Computed values

Calculations on the point defect Si_Al in cubic RhCuAl2 [No. 225] (1 of 16 replaced) with r2SCAN+SOC yield a substitutional energy of 0.85 eV.